compound & space group & functional & result \\
\hline
AuIn$_{2}$PuO$_{8}$ & No. 12 & DFT-r2SCAN & absolute value of the spin moment μ$_{S}$ at the Pu site (SOC included) 0.94 μ_B \\
TiVMoCo & F-43m & DFT-r2SCAN & electronic DOS at the Fermi energy 0.39 per eV per atom \\
Mn$_{2}$RhSe$_{4}$ & No. 12 & DFT-r2SCAN & stiffness coefficient c$_{46}$ -10.7 GPa \\
SmPO4 & P21/c & DFT-r2SCAN & average electron effective mass 1.40 m0 \\
V$_{5}$Mo$_{2}$Ir & No. 139 & DFT-r2SCAN & electron occupation of the 3d subshell per vanadium atom 3.9; occupied V 3d band center relative to the Fermi level -1.86 eV; electron occupation of the 4d subshell per molybdenum atom 5.4; occupied Mo 4d band center relative to the Fermi level -2.44 eV; electron occupation of the 5d subshell per iridium atom 7.8; occupied Ir 5d band center relative to the Fermi level -4.11 eV \\
Cs2CaPaS4 & P2/m & r2SCAN+rVV10 & computed E$_{g}$^dir 0.51 eV; computed E$_{g}$ (with SOC) 0.36 eV \\
C$_{3}$H$_{5}$N$_{3}$S & No. 14 & DFT-HSE06 & computed E$_{g}$^dir 4.46 eV; computed E$_{g}$ (with SOC) 4.44 eV \\
ErCo3B2 & P6/mmm & DFT-r2SCAN & unscreened intraband plasma energy 3.52 eV; minimum Drude plasma frequency over polarization directions 2.71 eV; energy of the lowest plasmon mode 13.86 eV; localized surface plasmon resonance quality factor −ε$_{1}$/ε$_{2}$ at 633 nm 0.06; fraction of incident sunlight absorbed by an opaque specimen 44 %; fraction of daylight transmitted by a 10-nm-thick film 26 % \\
Ni$_{2}$H & No. 164 & DFT-r2SCAN & first-neighbor distance r(Ni–H) 1.82 Å \\
SrPd$_{2}$In & No. 166 & DFT-r2SCAN & K$_{0}$ 54 GPa \\
Ni$_{9}$Cu$_{2}$Ga & No. 123 & DFT-r2SCAN & saturation magnetic polarisation J$_{s}$ 0.41 T; spin polarisation at the Fermi level -47 % \\
Ca2NiAgN & P4/mmm & DFT-r2SCAN & computed bandgap energy 0.00 eV \\
Sc$_{2}$IrGa$_{2}$ & No. 127 & DFT-r2SCAN & electric field gradient V$_{zz}$ at Sc -1.86 ×10²¹ V/m²; asymmetry parameter η of the Sc EFG tensor 0.04; Sc quadrupolar coupling magnitude 9.88 MHz; Sc NQR frequency ν$_{NQR}$ (highest line) 2.12 MHz; electric field gradient V$_{zz}$ at Ga -2.90 ×10²¹ V/m²; asymmetry parameter η of the Ga EFG tensor 0.72 \\
N3H13S2O8 & C2/c & DFT-HSE06 & computed bandgap energy 7.47 eV \\
Rh$_{3}$Ir$_{2}$ & No. 11 & DFT-r2SCAN & DOS at the Fermi level (SOC included) 1.10 per eV per atom; E$_{coh}$ (SOC) 5.74 eV per atom \\
RbNpTaO$_{6}$ & No. 74 & DFT-r2SCAN & V/N 17.1 Å³ per atom \\
Ba$_{3}$GaO$_{5}$ & No. 140 & DFT-r2SCAN & electronic DOS at the Fermi energy 0.58 per eV per atom \\
Y3Mg3IrCuAu & P-6 & DFT-r2SCAN & interband contribution to ε$_{2}$ at 3 eV 9.4; interband contribution to ε$_{2}$ at 5 eV 4.7 \\
FrNbS$_{4}$ & No. 15 & r2SCAN+rVV10 shifted to the HSE06 gap & static refractive index n(0) 2.31; high-frequency dielectric constant 5.35; 589 nm refractive index 2.66; birefringence in the long-wavelength limit 0.288; birefringence at a wavelength of 589 nm 0.835; E$_{onset}$ (direct absorption, α = 1/μm) 1.76 eV \\
Ba$_{2}$MgAg$_{4}$Ge$_{3}$ & No. 115 & DFT-r2SCAN & electronic DOS at the Fermi energy 0.39 per eV per atom \\
Ti$_{5}$TaSb$_{2}$ & No. 115 & DFT-r2SCAN & minimum Ti–Ti interatomic distance 2.58 Å; first-neighbor distance r(Ti–Ta) 2.62 Å; first-neighbor distance r(Ti–Sb) 2.90 Å \\
ZnSiAsP & No. 9 & DFT-r2SCAN & average electron effective mass 0.37 m0 \\
ScMgAu2 & Fm-3m & DFT-r2SCAN & ⟨q$_{Bader}$⟩(Sc) 1.66 e; ⟨q$_{Bader}$⟩(Mg) 1.60 e; ⟨q$_{Bader}$⟩(Au) -1.63 e \\
EuCuIn4 & Cmcm & DFT-r2SCAN & real part of the dielectric function at 633 nm -17; imaginary permittivity ε″ at 633 nm 26 \\
MnCo$_{2}$Al$_{3}$ & No. 123 & DFT-r2SCAN & electric field gradient V$_{zz}$ at Mn 2.41 ×10²¹ V/m²; asymmetry parameter η of the Mn EFG tensor 0.00; Mn quadrupolar coupling magnitude 19.3 MHz; Mn NQR frequency ν$_{NQR}$ (highest line) 5.78 MHz; electric field gradient V$_{zz}$ at Co 0.87 ×10²¹ V/m²; asymmetry parameter η of the Co EFG tensor 0.00 \\
ScTi$_{3}$Zn$_{4}$ & No. 123 & DFT-r2SCAN & plasma energy 2.23 eV; Fermi velocity v$_{F}$ (rms) 3.23 ×10⁵ m/s; ρ$_{0}$ × λ 34.4 ×10⁻¹⁶ Ω m²; smallest principal plasma frequency 2.14 eV; Drude plasma energy (maximum over directions) 2.41 eV; ρ$_{0λ}$ along the best axis 28.4 ×10⁻¹⁶ Ω m² \\
LaAgTe2 & P2/m & r2SCAN+rVV10 & mean Bader basin volume V$_{Bader}$ of Ag 23.3 Å³; mean Bader basin volume V$_{Bader}$ of La 23.3 Å³; mean Bader basin volume V$_{Bader}$ of Te 43.4 Å³ \\
Nb$_{6}$InSn & No. 38 & DFT-r2SCAN & electric field gradient V$_{zz}$ at In -2.22 ×10²¹ V/m²; asymmetry parameter η of the In EFG tensor 0.99; In quadrupolar coupling magnitude 41.5 MHz; In NQR frequency ν$_{NQR}$ (highest line) 6.34 MHz; electric field gradient V$_{zz}$ at Sn -0.95 ×10²¹ V/m²; asymmetry parameter η of the Sn EFG tensor 0.94 \\
Y3Ga4Si2 & C2/m & DFT-r2SCAN & real part of the dielectric function at 633 nm 4.8; imaginary permittivity ε″ at 633 nm 32 \\
Ti$_{5}$TaCo$_{6}$ & No. 71 & DFT-r2SCAN & E$_{f}$ -0.36 eV per atom \\
Mg$_{5}$TaIr$_{6}$ & No. 71 & DFT-r2SCAN & interband contribution to ε$_{2}$ at 3 eV 14; interband contribution to ε$_{2}$ at 5 eV 8.3 \\
MnSn$_{3}$(PO$_{4}$)$_{4}$ & No. 6 & r2SCAN+U & hull distance 100 meV per atom; D$_{calc}$ 4.19 g/cm³; formation energy per atom including spin-orbit coupling -2.188 eV per atom \\